Q: What does HSE06-D3(BJ)//r2SCAN+rVV10 with a ωB97M-V cluster correction give for the etch step (*O)3Si(CH3) + H2O(g) → (*O)2Si(CH3)(OH) + *OH (H2O breaking the Si-O back bond) on α-cristobalite SiO2(101) at a single-silanol coverage of 4.9 groups/nm² (periodic slab with a lateral area of 1.63 nm²) (remark: r2SCAN+rVV10 missed its lab check on barriers)?
A: The activation energy E_a with respect to the adsorbed reactant state is 2.27 eV.

Q: What does ωB97M-V//r2SCAN+rVV10 give for the reaction GeCl2(g) + H* → GeHCl2* (insertion in a surface bond) at a surface Si atom on hydrogen-passivated silicon (111) surface (1.15 nm² slab cell) (remark: not checked against measurements)?
A: The energy barrier measured from the adsorbed state is 1.22 eV, the E_TS − E(separated reactants) is 0.86 eV, the barrier for the reverse reaction is 1.73 eV and the overall activation energy, largest rise from any state to a later one is 1.22 eV.

Task: estimate the RPBE//r2SCAN+rVV10 result for the etch step *InF + F2(g) → *InF-F + F (on 1 P), where F is shared with In (F2 splitting its F-F bond; once the site has reacted with 1 F2) on clean InP(110) (lateral cell area of 1.47 nm²) (remark: not checked against measurements; a barrierless path may exist; a higher saddle may lie on the way; a lower path may exist; the saddle covers only a later part of the step).
Answer: E_TS − E_IS 0.19 eV and E_TS − E_separated reactants -5.16 eV

Q: What does HSE06-D3(BJ)//r2SCAN+rVV10 give for the reaction PH2* + H* → PH* + H2(g) (elimination from an adsorbed fragment; the group's H leaves with the other site's H) at two bonded surface atoms (Ge-PH2 and Ge-H) on otherwise hydrogen-terminated Ge(110) surface (1.36 nm² slab cell) (remark: not checked against measurements)?
A: The activation barrier is 2.13 eV and the overall activation energy, largest rise from any state to a later one, with desorption included is 2.13 eV.

Q: What does RPBE//r2SCAN+rVV10 give for the reaction Ga (second layer) + Si (top layer) → Ga (top layer) + Si (second layer) (direct exchange between the top two layers; the two bonded atoms swap places directly, with no adatom or vacancy to help) on clean Si(001)-2×1, strained by −3.0% in its plane (2.22 nm² cell) (remark: not checked against measurements; the reference surface relaxed to a lower form)?
A: The activation barrier is 0.65 eV.

Task: estimate the RPBE//r2SCAN+rVV10 result for the reaction O-H* + AlMeCl2 → O-AlCl2* + CH4 (first ligand exchange) on hydroxylated α-Al2O3 (0001) with a bridging OH density of 15.3 nm⁻² (periodic cell with a 1.37 nm² cross section) (remark: r2SCAN+rVV10 missed its lab check on barriers).
Answer: reaction barrier with respect to the adsorbed initial state 0.83 eV, barrier height measured from the separated reactants -0.01 eV and reverse activation energy relative to the adsorbed products 1.99 eV

Q: What does RPBE//r2SCAN+rVV10 give for the etch step CH3Cl(g) → CH3 (on 1 As) + Cl (on 1 Ga) (CH3Cl breaking its C-Cl bond) on clean GaAs(110) surface (periodic slab with a lateral area of 1.35 nm²) (remark: not checked against measurements)?
A: The activation energy E_a with respect to the adsorbed reactant state is 0.83 eV, the energy of the transition state with respect to the infinitely separated reactants is 0.92 eV, the reverse activation barrier is 1.62 eV and the overall activation energy (maximum energy increase from any state to any subsequent state) is 0.92 eV.

Task: estimate the ωB97M-V//r2SCAN+rVV10 result for the ligand transfer F* + SiCl2(CH3)2 → Cl* + SiFCl(CH3)2, which hands Cl to a top Li atom (originally bonded to 5 F) on LiF(100) (1.18 nm² cell) (remark: r2SCAN+rVV10 missed its lab check on barriers; a lower path may exist).
Answer: energy barrier from the adsorbed state 0.91 eV, E_TS − E_separated reactants 0.52 eV and reverse activation barrier relative to an intermediate 0.29 eV

Q: What does RPBE//r2SCAN+rVV10 give for the etch step CH3F(g) → CH3 (on 1 O) + F (on 3 Y) (CH3F breaking its C-F bond) on clean bixbyite-type Y2O3(111) (periodic slab with a lateral area of 1.94 nm²) (remark: not checked against measurements)?
A: The activation energy E_a with respect to the adsorbed reactant state is 1.49 eV, the energy of the transition state with respect to the infinitely separated reactants is 1.23 eV and the reverse activation barrier is 3.47 eV.

Task: estimate the rev-vdW-DF2//r2SCAN+rVV10 result for the ligand transfer Cl* + Al(CH3)3 → CH3* + AlCl(CH3)2, which hands CH3 to a top La atom (originally bonded to 8 Cl) on (10-10) LaCl3 (lateral cell area of 1.96 nm²) (remark: r2SCAN+rVV10 missed its lab check on barriers; a lower path may exist).
Answer: energy barrier from the adsorbed state 1.41 eV, E_TS − E_separated reactants 0.59 eV, reverse activation energy from the adsorbed products 0.07 eV and overall energy barrier, desorption included (largest energy rise from any state to any later state) 1.81 eV

Q: What does HSE06-D3(BJ)//r2SCAN+rVV10 with a ωB97M-V cluster correction give for the etch step (*C)3Si• + CH2F2(g) → (*C)3SiF + CH2F(g) (the dangling bond taking F from CH2F2) on 4H-SiC(0001) surface with each topmost Si atom terminated by one H atom (periodic slab with a lateral area of 0.98 nm²) (remark: r2SCAN+rVV10 missed its lab check on barriers; on the hexagonally stacked one of this polytype's two terraces; semilocal DFT tends to lower or remove radicals' barriers)?
A: The activation energy E_a with respect to the adsorbed reactant state is 1.00 eV, the energy of the transition state with respect to the infinitely separated reactants is 0.87 eV, the reverse activation energy relative to the adsorbed products is 2.58 eV and the overall activation energy (maximum energy rise from any state to any later state, desorption included) is 1.00 eV.

Task: estimate the HSE06-D3(BJ)//r2SCAN+rVV10 result for the etch step (*N)2SiF2 + CHF3(g) → (*N)SiF3 + *N(CHF2) (CHF3 breaking the Si-N back bond; once the site has reacted with 1 HF; the site also has a dative bond to *NH2) on β-Si3N4(0001) with 6.0 NH2 and 6.0 NH per nm² (1.50 nm² cell) (remark: r2SCAN+rVV10 missed its lab check on barriers).
Answer: activation energy E_a with respect to the adsorbed reactant state 3.52 eV, energy of the transition state with respect to the infinitely separated reactants 3.10 eV and reverse activation barrier 2.75 eV